Computed values

| compound | space group | system | functional | remark | result |
|---|---|---|---|---|---|
| tetragonal MgTa4Rh5 | No. 123 | - | MS-PBEl | - | density of states within about 0.2 eV of the Fermi level 0.780 states/eV per atom |
| Hf3VS4Se4 | Pm | sheet, 1 layer | r2SCAN+D3(BJ) | - | density of states within about 0.2 eV of the Fermi level 0.160 states/eV per atom; spin polarisation near the Fermi level 75.48 %; largest spin moment on one atom 1.236 μB |
| tetragonal Nb2Rh(1 0 0) | No. 140 | 9.3 Å thick layer | DFT (r2SCAN) | - | density of states within about 0.2 eV of the Fermi level 1.089 states/eV per atom |
| cubic Mg2YAg | No. 216 | - | OFR2 | - | density of states within about 0.2 eV of the Fermi level 0.590 states/eV per atom; mean Fermi velocity 4.395 10⁵ m/s |
| Zr2MoGe2 | P4/mbm | - | DFT (PBEsol) | - | density of states within about 0.2 eV of the Fermi level 0.334 states/eV per atom |
| orthorhombic Y2Ni3 | No. 64 | - | MS0 | - | density of states within about 0.2 eV of the Fermi level 0.649 states/eV per atom |
| PtSbSe | Pmn21 | - | r2SCAN+D3(BJ) | - | density of states within about 0.2 eV of the Fermi level 0.484 states/eV per atom |
| Pt4Pd4Bi | I4/mmm | (100) surface, 8.5 Å film | hybrid DFT (HSE06) | doubtful: the average over energy may be far from the value at the Fermi level itself, and can even change the other way | density of states within about 0.2 eV of the Fermi level 0.514 states/eV per atom |
| tetragonal Fe2MnGeN(1 0 0) | No. 140 | 5.1 Å thick layer | vdW-DF2 | not the ground state | density of states within about 0.2 eV of the Fermi level 1.059 states/eV per atom; spin polarisation near the Fermi level -50.00 %; largest spin moment on one atom 2.013 μB |
| FeSn4 | P4/mcc | - | DFT (r2SCAN) | doubtful | density of states within about 0.2 eV of the Fermi level 0.334 states/eV per atom |
| ErNiAl | P-62m | - | HSE03 | - | density of states within about 0.2 eV of the Fermi level 0.625 states/eV per atom; spin polarisation near the Fermi level 1.87 %; largest spin moment on one atom 3.036 μB |
| orthorhombic Zr3Ir2NiZnAl2 | No. 38 | - | DFT (r2SCAN) | - | density of states within about 0.2 eV of the Fermi level 0.564 states/eV per atom |
| triclinic AgSb2F12 (silver(II) hexafluoroantimonate) | No. 2 | 2D slab, number of layers: 1 | HSE06+D3(BJ) | - | density of states within about 0.2 eV of the Fermi level 0.259 states/eV per atom |
| hexagonal BaTiBi3 | No. 194 | - | hybrid DFT (HSE06) | - | density of states within about 0.2 eV of the Fermi level 0.425 states/eV per atom |
| tetragonal LaZrSi | No. 129 | - | TM | - | density of states within about 0.2 eV of the Fermi level 1.284 states/eV per atom |
| orthorhombic Ni5Ge(1 0 0) | No. 65 | 5.3 Å thick layer | hybrid DFT (HSE06) | doubtful: the cells may be in different spin or electronic states, so their differences needn't come from the stated change | density of states within about 0.2 eV of the Fermi level 0.236 states/eV per atom; spin polarisation near the Fermi level 13.40 %; largest spin moment on one atom 0.992 μB |
| cubic Cs2TaI6(1 1 1) | No. 225 | 6.6 Å thick layer | optPBE-vdW | - | density of states within about 0.2 eV of the Fermi level 1.263 states/eV per atom |
| IrB3 | P63/mmc | - | OFR2 | - | density of states within about 0.2 eV of the Fermi level 0.400 states/eV per atom |
| tetragonal NbAu2Zn3 | No. 123 | - | DFT (r2SCAN) | - | density of states within about 0.2 eV of the Fermi level 0.402 states/eV per atom |
| ScAgAs2 | - | (101) film, about 11 Å thick (on the ordered crystal's own axes), with Li for the outermost Ag | hybrid DFT (HSE06) | - | density of states within about 0.2 eV of the Fermi level 0.302 states/eV per atom |
| tetragonal Ba2SrMg(1 1 0) | No. 123 | 18.3 Å thick layer | hybrid DFT (HSE06) | doubtful | density of states within about 0.2 eV of the Fermi level 1.131 states/eV per atom |
| tetragonal TiVGe(0 0 1) | No. 129 | 7.0 Å thick layer | DFT (PBEsol) | - | density of states within about 0.2 eV of the Fermi level 1.233 states/eV per atom; spin polarisation near the Fermi level 39.35 %; largest spin moment on one atom 0.659 μB |
| hexagonal SrPdP | No. 187 | - | BLYP | - | density of states within about 0.2 eV of the Fermi level 0.468 states/eV per atom; mean Fermi velocity 5.748 10⁵ m/s |
| cubic Ni4CuSe8(0 0 1) | No. 216 | 4.9 Å thick layer | hybrid DFT (HSE06) | - | density of states within about 0.2 eV of the Fermi level 0.312 states/eV per atom |